Within r2SCAN, MoNi2Ru (P4/mmm, no. 123) (remark: doubtful) is found to have a resistivity ρ at 300 K of 25.7 μΩ·cm.

Within r2SCAN, Cu3Al5 (Fmm2, no. 42) is found to have a resistivity ρ at 300 K of 6.3 μΩ·cm.

Sc2ZrN3 (P-3m1, no. 164) was studied in PBEsol, where its resistivity ρ at 300 K equals 15.9 μΩ·cm.

TiAu5 (P-62m) was studied in r2SCAN, where its resistivity ρ at 300 K equals 28.6 μΩ·cm.